Computed values

Task: estimate the r2SCAN result for BaSrGe (Pnma).
Answer: rate of change of the band gap with pressure -54.3 meV/GPa, computed bandgap volume deformation potential α_V 1.53 eV, computed dE_g^dir/d ln V 1.53 eV and bulk modulus under hydrostatic loading 28.2 GPa

Q: What does r2SCAN+rVV10 give for La₆Sb₂As₃Te (C2/m)?
A: The C44 is 65.9 GPa, the C55 is 32.3 GPa, the C66 is 28.2 GPa, the C15 is 17.3 GPa, the C25 is -9.7 GPa and the C35 is -8.2 GPa.

Q: What does r2SCAN+U give for PaHfMoO₆ (P3̄1c)?
A: The closest Hf–O contact distance is 2.09 Å, the closest Mo–O contact distance is 2.19 Å and the closest Pa–O contact distance is 2.19 Å.

Q: What does r2SCAN give for TaIr₄Al₅ (P4/mmm)?
A: The ε_2 at 0.5 eV excluding the intraband (Drude) term is 52, the ε_2 at 0.75 eV excluding the intraband (Drude) term is 33, the ε_2 at 1 eV excluding the intraband (Drude) term is 26, the ε_2 at 1.25 eV excluding the intraband (Drude) term is 27, the ε_2 at 1.5 eV excluding the intraband (Drude) term is 28 and the ε_2 at 2 eV excluding the intraband (Drude) term is 19.

Q: What does r2SCAN give for Mg2ZrRh4Ge (P4/mmm)?
A: The electric field gradient (EFG) V_zz at zirconium nuclei is 1.74 ×10²¹ V/m², the electric field gradient asymmetry η at the zirconium nucleus is 0.00, the magnitude of C_Q(Zr) is 7.39 MHz, the highest-frequency Zr NQR line is 2.22 MHz, the electric field gradient (EFG) V_zz at rhodium nuclei is -2.99 ×10²¹ V/m² and the electric field gradient asymmetry η at the rhodium nucleus is 0.91.

Task: estimate the r2SCAN result for Er₃Pd₇P₄ (C2/m).
Answer: closest Pd–P contact distance 2.42 Å and closest Er–P contact distance 2.91 Å

Task: estimate the r2SCAN result for K₃Ti₂NbO₈ (P3̄m1).
Answer: average net Bader charge per K atom 0.86 e, average net Bader charge per Ti atom 2.19 e, average net Bader charge per Nb atom 2.92 e and average net Bader charge per O atom -1.23 e

Q: What does r2SCAN give for Cr₈P₅ (Amm2)?
A: The partial DOS of Cr 3d states at E_F per eV and Cr atom is 0.49 and the partial DOS of P 3p states at E_F per eV and P atom is 0.15.

Q: What does r2SCAN give for Ca₂In₁₇ (R3̄m)?
A: The average net Bader charge per Ca atom is 1.37 e and the average net Bader charge per In atom is -0.16 e.

Task: estimate the r2SCAN result for KAg₂F₃ (Cmc2₁).
Answer: electron effective mass m* 0.57 m_e

Q: What does r2SCAN give for Sc₂IrPd (Fm3̄m)?
A: The atomic volume is 17.1 Å3/atom.

Task: estimate the r2SCAN+U result for NiRhRuO₆ (P3̄1c).
Answer: average net Bader charge per Ni atom 1.44 e, average net Bader charge per Rh atom 1.76 e, average net Bader charge per Ru atom 2.08 e and average net Bader charge per O atom -0.88 e

Task: estimate the r2SCAN result for Zr₃RuCu (Cmcm).
Answer: ε_2 at 3 eV excluding the intraband (Drude) term 15 and ε_2 at 5 eV excluding the intraband (Drude) term 12

Q: What does r2SCAN give for CrV₂Te₃Se (Cm)?
A: The electric field gradient (EFG) V_zz at chromium nuclei is -0.32 ×10²¹ V/m², the electric field gradient asymmetry η at the chromium nucleus is 0.97, the magnitude of C_Q(Cr) is 1.16 MHz, the highest-frequency Cr NQR line is 0.664 MHz, the electric field gradient (EFG) V_zz at selenium nuclei is -4.15 ×10²¹ V/m² and the electric field gradient asymmetry η at the selenium nucleus is 0.22.

Q: What does r2SCAN+rVV10 give for Ba₂BrCl₃ (P4̄m2)?
A: The energy above the convex hull is 46 meV atom⁻¹, the cohesive energy per atom is 4.53 eV/atom and the crystal density is 3.79 g/cm3.

Q: What does r2SCAN+rVV10 give for BaSrAu₂As₂ (P3̄m1)?
A: The electric field gradient (EFG) V_zz at barium nuclei is -2.94 ×10²¹ V/m², the electric field gradient asymmetry η at the barium nucleus is 0.00, the magnitude of C_Q(Ba) is 16.7 MHz, the highest-frequency Ba NQR line is 8.37 MHz, the electric field gradient (EFG) V_zz at strontium nuclei is -0.27 ×10²¹ V/m² and the electric field gradient asymmetry η at the strontium nucleus is 0.00.